Crystal  Space group  Theory  Remark  Formation energy [eV per atom]
CaTcF6  No. 149  DFT-r2SCAN  -  -2.89
NbMoCu2Al4  No. 21  DFT (LDA)  doubtful: it includes the strain energy of another functional's geometry  -0.17
Y2Cr2CSi2  No. 12  DFT-PBEsol  -  -0.62
FeCoGa  I4mm  SevenNet-0 (machine-learned potential)  doubtful: it relaxed to a cell whose proportions differ from the given one's by over 8%  -0.18
SrAg2Te2  I4/mmm  DFT-HSE06  -  -0.82
Y2CoMoO6  No. 148  WC  not the ground state; doubtful: it includes the strain energy of another functional's geometry  -2.55
AsCl5  P63/mmc  rev-vdW-DF2  -  -0.57
PbTa2O6  No. 123  optB88-vdW  -  -2.90
Ca2PdAu3Cd2  No. 156  MACE-MPA-0 (machine-learned potential)  -  -0.60
YAuZn  Pnma  DFT-r2SCAN  -  -0.76
Sr4In2Hg6Sn3Ge5  No. 42  r2SCAN+SOC  doubtful: it includes the strain energy of another functional's geometry  -0.32
TaCo4Si5  No. 123  optB86b-vdW  doubtful: it includes the strain energy of another functional's geometry  -0.35
RbNa3Ga4H4  No. 6  DFT-PBEsol  -  -0.14
Na2AgTlF6  No. 146  DFT-PBEsol  -  -2.00
B5PAs4  No. 160  DFT-PBEsol  -  -0.10
NS3F  No. 7  PET-MAD-S 1.6+D3(BJ) (machine-learned potential)  -  -0.19
In3As2Sb  No. 71  MACE-MPA-0 (machine-learned potential)  -  -0.02
Pb2CdS2Se  C2/m  r2SCAN+SOC  doubtful: it includes the strain energy of another functional's geometry  -0.60
ZnAu5P  P4/mmm  OFR2  -  0.05
PbCdSn2Se4  P-1  DFT-PBEsol  -  -0.46
Tl2SnBr6  No. 225  SevenNet-l3i5 (machine-learned potential)  -  -0.87
TaVAu4Ni2  No. 21  DFT-r2SCAN  -  -0.02
LiVPtCd  No. 216  DFT-HSE06  -  -0.23
V3NiN  No. 221  MACE-MPA-0 (machine-learned potential)  -  -0.55